Calculated properties

At the B3LYP-D4/C-PCM with no outer waters level, aqueous [Zr(C5H7O2)2(OH)2] (distorted octahedral, singlet, ligand bound by 4 carbonyl O; ligand, in any protonation state: acetylacetonate) shows a shortest bond length from Zr to the ligand's carbonyl O of 2.133 Å, a longest bond length from Zr to the ligand's carbonyl O of 2.193 Å and a Zr–OOH distance of 1.996 Å.